Pt2Se3 (platinum selenide) in R-3m, rhombohedral, (0001) face by r2SCAN+rVV10 -> work function φ 5.18 eV
Hf7N8 (hafnium nitride) in P-1, triclinic, (212) face by r2SCAN -> γ_surf 1.57 J m⁻²